Computed values

monoclinic La₄BiPS₂ (P2/m) by r2SCAN+rVV10 => absorption of a small sphere in water (400 to 700 nm) 11 μm²/μm³, absorption of a small sphere in water (700 to 1350 nm) 16 μm²/μm³
HfTiSnC (P63mc) by r2SCAN => absorption of a small sphere in water (400 to 700 nm) 13 μm²/μm³, absorption of a small sphere in water (700 to 1350 nm) 6.8 μm²/μm³